GGA-PBEsol gives PbHgS₂ (space group R3̄m, rhombohedral) a volume of 22.8 Å^3/atom.

DFT-LDA predicts that Al2S3 (space group R-3c) (on the lattice of Fe2S3) has a calculated direct band gap of 1.662 eV. Experimentally, unstrained Al2S3 (P61) has a band gap of 4.1 eV.

r²SCAN gives PbSnSTe (space group R3m, rhombohedral) (at 2 GPa) a calculated E_gap of 0.28 eV.

EAM (force field) gives Fe₂CoPd₂Ni (space group Amm2, orthorhombic) a bulk elastic modulus of 161 GPa.